| Crystal | Case | Functional | Remark | Result |
|---|---|---|---|---|
| hydroxylated α-Al2O3(1-102), with 4.1 terminal OH and 4.1 bridging OH per nm² | etch step *Al + *OH + HF(g) + H2O(g) → *Al-F + H2O(g) + H2O(g) (HF turning OH into H2O, with H2O as the proton's relay), 1.22 nm² cell | r²SCAN+rVV10 | the saddle covers only a later part of the step | ΔE$_{ZPE}$, adsorbed reactant to TS 0.01 eV; ΔZPE (separated reactants → TS) 0.23 eV |
| clean Si(111)-(2×2) adatom reconstruction | reaction In(CH3)3(g) → In(CH3)2* + CH3* (dissociative adsorption; In(CH3)2 goes to the Si rest atom and CH3 to the Si adatom) at an adatom and the nearest rest atom (bare Si and bare Si), A = 1.54 nm² per surface cell | r²SCAN+rVV10 | - | change in activation energy on including ZPE, with the adsorbed state as the initial state -0.01 eV; ZPE(TS) − ZPE(separated reactants) 0.00 eV; ZPE(adsorbed state before reaction) − ZPE(separated reactants) 0.01 eV; difference in zero-point energy between the product and the separated reactants (product minus reactants) 0.07 eV |
| α-cristobalite SiO$_{2}$(101) surface with 4.9 single silanol groups/nm² | reaction O-H* + O-Zr(NMe2)3* → (O)2Zr(NMe2)2* + HNMe2 (later ligand exchange; following O-H* + Zr(NMe2)4 → O-Zr(NMe2)3* + HNMe2; the grafted Zr is bonded to one O and one OH of the surface), in-plane supercell area of 1.63 nm² | r²SCAN+rVV10 | the starting surface has a lower form | ZPE correction to E$_{a}$ -0.06 eV; zero-point correction to the reaction energy to the separated products 0.02 eV |
| β-Si$_{3}$N$_{4}$(0001) with 6.0 surface NH$_{2}$ and 6.0 surface NH species per square nanometre | reaction N-SiH2Cl* + NH3 + NH3 → N-SiH2(NH2)* + NH3·HCl (co-reactant's ligand exchange; following N-H* + SiH2Cl2 → N-SiH2Cl* + HCl; the grafted Si is bonded to one NH of the surface), A = 1.50 nm² per surface cell | r²SCAN+rVV10 | - | change in activation energy on including ZPE, with the adsorbed state as the initial state 0.01 eV; ZPE(TS) − ZPE(separated reactants) 0.17 eV; zero-point correction to the co-adsorption energy of both molecules before reaction 0.16 eV |
| dimerized Si$_{0.5}$Ge$_{0.5}$(100)-2×1 with one H adsorbed at each end of every dimer | reaction Si-H* + AlCl3 → Si-AlCl2* + HCl (ligand exchange on a hydrogen-ended surface), A = 1.22 nm² per surface cell | r²SCAN+rVV10 | one random arrangement of the alloy | change in activation energy on including ZPE, with the adsorbed state as the initial state -0.09 eV; ZPE(TS) − ZPE(separated reactants) -0.07 eV; ZPE(adsorbed state before reaction) − ZPE(separated reactants) 0.02 eV; zero-point correction to ΔE$_{rxn}$, from the separated reactants to the separated products -0.04 eV |
| Ge(111) surface with each topmost Ge atom bonded to one H atom | etch step Cl2(g) → Cl (on a further Ge) + Cl (on a further Ge), with the surface's Ge-Ge and Ge-Ge parted, and Ge-H formed (the first reaction of Cl2 near the Ge-Ge back bond of (*Ge)2GeCl2; once the site has reacted with 1 HCl), simulation cell of 1.25 nm² | r²SCAN+rVV10 | - | ΔE$_{ZPE}$, adsorbed reactant to TS -0.02 eV; ΔZPE (separated reactants → TS) -0.02 eV; ΔE$_{ZPE}$ of adsorption into the pre-reaction state 0 eV; ΔE$_{ZPE}$ for forming the product from the separated reactants 0.00 eV |
| bare (110)-oriented In$_{0.5}$Ga$_{0.5}$As substrate | etch step *Ga + *AsH2 + HF(g) → *Ga-F + AsH3(g) (HF turning AsH2 into AsH3, with its F going to Ga; once the site has reacted with 2 HF), simulation cell of 1.46 nm² | r²SCAN+rVV10 | the alloy is an ordered stand-in; the saddle covers only a later part of the step | ΔE$_{ZPE}$, adsorbed reactant to TS -0.13 eV; ΔZPE (separated reactants → TS) -0.05 eV |
| otherwise bare GaN(11$\bar{2}$0) surface | reaction N2H4(g) + H* → N2H3* + H2(g) (exchange with a surface group; the molecule's H atom bonds to the surface group's H atom, and the rest of the molecule stays on the surface) at a surface Ga atom, in-plane supercell area of 1.14 nm² | r²SCAN+rVV10 | - | change in zero-point energy from the adsorbed initial state to the transition state -0.15 eV; ΔZPE (separated reactants → transition state) -0.05 eV; change in zero-point energy upon adsorption, before any reaction 0.10 eV; zero-point vibrational energy (ZPVE) correction to the energy of reaction, from separated reactants to separated products -0.16 eV |
| (11$\bar{2}$0) surface of 4H-SiC with H adsorbed on the remaining sites | reaction SiH2Cl* + H* → SiH2* + HCl(g) (elimination from an adsorbed fragment; the group's Cl leaves with the other site's H) at two bonded surface atoms (Si-SiH2Cl and C-H), in-plane supercell area of 1.07 nm² | r²SCAN+rVV10 | the reference surface relaxed to a lower form | ZPE correction to E$_{a}$ -0.19 eV; zero-point correction to the reaction energy to the separated products -0.15 eV |